Computed values

1. bare, unpassivated (0001) surface of the α polymorph of Al2O3, surface O atom (bonded to 3 Al, and to Ta of the adsorbate; level with the adsorbate-free surface's top heavy atom; one of 3 alike) beside intact adsorbed TaCl5, coverage = 0.73/nm2: r2SCAN+rVV10 shortest bond length O-Al 1.80 Å, longest bond length O-Al 2.03 Å, bond length O-Ta (to the adsorbate) 2.17 Å